## amorphous In-Zn oxide (In:Zn = 1:2), Zn atom (bonded to 4 O; 3.57 Å from the defect) at an O vacancy (charge +2; the missing O was bonded to 2 In and 2 Zn; nearest metals In at 2.2 Å, Zn at 2.3 Å, Zn at 2.4 Å, In at 2.6 Å and Zn at 3.4 Å)
HSE06 on r2SCAN geometries results
remark: such values missed their lab check; a learned potential made the glass; includes a lasting rearrangement of the glass
zinc-67 quadrupolar coupling C_Q: -27.6 MHz

## aqueous cleavage of the Si-O bond of SiF2-O in the ring SiF2O(SiH2O)2 (a cluster model of strained SiO2) by water, 3 further explicit waters, in pure water, associative path
ωB97M-V/C-PCM//B3LYP-D4 results
remark: this method missed its lab check
ΔG‡(25 °C, largest rise from reactants or any earlier minimum): 45.5 kJ mol⁻¹
decadic logarithm of the Eyring–Polanyi rate per bond in s⁻¹ at 25 °C in neat water: 4.8

## titanium disilicide in Fddd, freestanding 1.07 nm (001) film, with a the shortest axis and c the longest, 5 atomic layers, with 5.1 O atoms/nm² adsorbed in an ordered layer on the top face, 300 K, current along [1-10]
PBEsol on rescaled r2SCAN geometries results
remark: not checked against measurements
ballistic conductance per unit width G/W: 5.37 G₀/nm
Sharvin conductance per unit cross section GSh/A: 0.392 ×10¹⁵ S/m²
ballistic conductance per unit area relative to bulk: 0.628
conductivity relative to bulk at the same constant relaxation time: 0.321

## amorphous InGaZnO4 cooled from the melt at 3 K/ps, O atom (bonded to 2 In and 1 Ga; 3.07 Å from the defect) at interstitial H (charge -1; as H on metal; nearest metals In at 1.7 Å, Zn at 2.5 Å, Ga at 2.7 Å, Ga at 2.7 Å and Ga at 3.6 Å)
DFT-r2SCAN results
remark: not checked against measurements; a learned potential made the glass; usually not the lowest form at this charge; includes a lasting rearrangement of the glass; without the cell's charged background, about 0.2 eV higher per unit of positive charge; with the core hole its sign may differ
O 1s BE shift (initial state only) vs. mean O BE of the defect-free film: -0.15 eV
defect-induced initial-state shift in the O 1s binding energy of the same atom: -0.20 eV

## bare RuAl(110), surface Ru atom (bonded to H, 6 Al and 4 Ru; level with the adsorbate-free surface's top heavy atom) beside reacted SiH2 (split into SiH (on Ru) and H (on Ru)), coverage 1.00 per nm²
r2SCAN on r2SCAN+rVV10 geometries results
remark: other products may be lower
ground-state QTAIM charge of Ru: -1.66 e
Bader charge on Ru in the core-hole state, including the charge of the hole: -1.51 e

## monoclinic HfO2(-111) hydroxylated to 2.3 bridged and 2.3 terminal OH groups/nm², C atom (bonded to 2 H, C and S) of intact adsorbed EtSH, coverage 0.76 per nm²
HSE06 ΔSCF on r2SCAN+rVV10 geometries results
remark: not checked against measurements
core-level C 1s binding-energy shift (relative to C bonded to 2 H, C and S in gaseous EtSH): -1.05 eV

## amorphous indium gallium zinc oxide with an atomic ratio of In:Ga:Zn = 5:1:6, O atom (bonded to 1 In and 3 Zn; 3.34 Å from the defect) at interstitial H (charge -1; as H on metal; nearest metals In at 1.9 Å, Zn at 1.9 Å, Zn at 3.0 Å, In at 3.1 Å and In at 3.3 Å)
DFT-r2SCAN results
remark: not checked against measurements; a learned potential made the glass; usually not the lowest form at this charge; without the cell's charged background, about 0.2 eV higher per unit of positive charge; with the core hole its sign may differ
O 1s BE shift (initial state only) vs. mean O BE of the defect-free film: -0.01 eV
defect-induced initial-state shift in the O 1s binding energy of the same atom: -0.05 eV

## elementary step Ti(NH2)I2* + H* → Ti(NH2)I* + HI* on N/Ti-terminated TiN(100)
r2SCAN+rVV10//rev-vdW-DF2 results
remark: the same calculation in rev-vdW-DF2 missed its lab check; only an estimate, as no saddle converged; the top lies below the separated reactants or products
activation energy Ea (reference: reactants adsorbed separately): 2.02 eV